First-principles data

* BaSrHgSi (#216): sX-LDA (remark: doubtful: the gap is so narrow that the bands may be crossed or inverted) calculated band gap E_g 0.06 eV
* Ni2Au2In5Bi (#156): HSE12s+SOC calculated band gap E_g 0.00 eV
* C32H34N2O2Se2 (#2): PBEsol calculated band gap E_g 0.55 eV
* CO2 (#136): rev-vdW-DF2 calculated band gap E_g 6.37 eV
* C3H5N9 (#2): HSE06+D3 calculated band gap E_g 4.64 eV
* CsRbSrH4 (Cmcm): r²SCAN0 calculated band gap E_g 4.89 eV
* CdNbF6 (#225), on the lattice of PbNbF6: r2SCAN calculated band gap E_g 0.00 eV
* C6Cl2N2S4 (P21/c), +2.4% biaxial strain in the (001) plane, other dimensions held: DD-PBE0 calculated band gap E_g 2.18 eV